Simulation summary

formula	system	functional	remark	estimated outward translational kinetic energy of emitted SiF far from the surface, given a recoil of 8.243 eV [eV]
fluorine-modified silicon (100) (starting surface: clean, p(2×2) asymmetric dimers, amount added: 5.1 atoms/nm²)	recoil ejection of SiF from the surface, recoil group: whole SiF, direction: outward normal, Si-Si bonds to surface: 3, depth of group's Si below highest atom: 1.51 Å, cell: 1.18 nm², temperature: 0 K	r2SCAN molecular dynamics	not checked against measurements	0.16